DFT results

At the LDA level, Mo2VSe6 (Cm) shows a net magnetic moment μ of 0.05 Bohr magnetons per atom.
According to HSE06, the (010) surface of Ga6P5Sb (Cm) (17.6 Å film) has a VBM depth below vacuum of 5.06 eV.
According to HISS, the (001) surface of tolovkite (IrSbS) (P213) (15.1 Å film) (remark: doubtful: it includes the strain energy of another functional's geometry) has an E<sub>surf</sub> of 1.40 J/m^2.
At the r2SCAN+SOC level, neutral antisite zirconium on the silver sublattice in Ag1 Pt1 Zr4 (P4/mmm) (supercell of 24 atoms) shows a near-Fermi-level density of states (DOS, window half-width ≈ 0.4 eV) of 0.763 states/eV per atom.
According to rVV10, Ca2 Mn1 O16 Re3 (Cm) has a ΔE<sub>f</sub> of -2.09 eV per atom.
According to r2SCAN, Mg3 Se3 Te1 Zn1 (Pmm2) has an atomic volume of 26.9 Å³ per atom.
According to BEEF-vdW, a (001)-oriented Co2 Fe3 Pt4 surface (C2/m) (15.0 Å thin film) has a WF of 4.55 eV.
According to r2SCAN, a substitutional cobalt impurity at the palladium site (14-fold site) in B1 Pd3 (Pnma) (1 in every 24 substituted) has a lattice constant a of 5.470 Å, a b lattice parameter of 7.605 Å, a c of 4.856 Å, an average distance from the impurity site to the 2 nearest atoms of 2.160 Å and an atomic volume change ΔΩ/Ω<sub>0</sub> of -0.669 %.
According to PBEsol, a substitutional gold impurity at the iron site in Fe1 Rh2 Se4 (P-1) (1 in every 4 substituted) (remark: doubtful: the moment doesn't fit the electron count, so bands are partly filled on this k-mesh) has a near-Fermi-level density of states (DOS, window half-width ≈ 0.4 eV) of 0.612 states/eV per atom, a spin polarization P close to the Fermi level of -0.58 %, a total magnetization of the cell of 1.315 Bohr magnetons and a maximum local spin moment of 2.428 Bohr magnetons.
At the r2SCAN+SOC level, a substitutional magnesium impurity at the tin site (next to 3 Ge and 1 Si) in Ge1 Si2 Sn1 (P3m1) (1 in every 12 substituted) (remark: doubtful) shows a ΔE<sub>sub</sub> of 0.47 eV.
According to PBEsol, Ca2 Rh2 Zn1 (C2/c) has an incompressibility of 76 GPa.
At the r2SCAN level, a substitutional germanium impurity at the antimony site in Sb2 Se5 Sn2 (P-3m1) (1 in every 8 substituted) shows a calculated max. energy gap near E<sub>F</sub> of 0.284 eV and a calculated HOMO-LUMO energy gap ΔE<sub>HL</sub> of 0.000 eV.
At the PBEsol level, a (100)-oriented La1 Rh1 Sb2 surface (P4/nmm) (13.1 Å thin film) shows a near-Fermi-level density of states (DOS, window half-width ≈ 0.2 eV) of 0.658 states/eV per atom.
At the optPBE-vdW level, Ca1 Ge1 Ta1 (P4/nmm) shows a near-Fermi-level density of states (DOS, window half-width ≈ 0.2 eV) of 0.513 states/eV per atom.
At the PBEsol level, a substitutional bismuth impurity at the ruthenium site in La1 O6 Ru1 Sb1 (P312) (1 in every 6 substituted) shows a ΔE<sub>sub</sub> of 0.24 eV.
According to PBEsol+DMFT, Mn1 Rh3 Sc2 (Cmmm) has a maximum long-time d-shell magnetic moment in the paramagnetic phase of 3.940 Bohr magnetons and a highest instantaneous on-site magnetic moment of the d electrons of 4.043 Bohr magnetons.
At the rVV10 level, a substitutional calcium impurity at the titanium site in 1T-TiSe<sub>2</sub> (1 in every 9 substituted) shows a near-Fermi-level density of states (DOS, window half-width ≈ 0.4 eV) of 0.325 states/eV per atom.
At the LDA level, a (110)-oriented In1 Ni1 Pd1 Zn1 surface (F-43m) (10.9 Å thin film) (remark: doubtful: it includes the strain energy of another functional's geometry) shows an E<sub>surf</sub> of 1.37 J/m^2.
At the PBEsol level, Sc6IrSe2 (P-62m) shows a near-Fermi-level density of states (DOS, window half-width ≈ 0.4 eV) of 1.025 states/eV per atom.
At the r2SCAN level, a (100)-oriented Br1 Eu1 H1 surface (P4/nmm) (10.1 Å thin film) shows a calculated E<sub>g</sub> of 0.56 eV.
According to optPBE-vdW, a neutral oxygen-site vacancy in Ir1 O1 Ti3 (I4/mcm) (pure-element reservoirs, 30-atom supercell) (remark: doubtful: it includes the strain energy of another functional's geometry) has an E<sub>f</sub> of 5.89 eV.
At the PBEsol level, a (100)-cut slab of Sb1 Sc5 Se5 (thickness t ≈ 12 Å (ordered-cell indices), Bi substitution at the outermost Sc sites) shows an electron affinity of 3.92 eV.
At the r2SCAN+D3(BJ) level, a neutral F vacancy in Fr3IrF6 (Fm-3m) (30-atom cell) (remark: doubtful: differences from other cells or methods may come from unequal k-meshes, smearings or other settings) shows a maximum local spin moment of 0.482 Bohr magnetons.
At the r2SCAN+D3(BJ)-ATM+SOC level, a (101)-oriented Al4 Au1 Pd1 surface (P4/mmm) (10.3 Å thin film) shows a WF of 4.16 eV.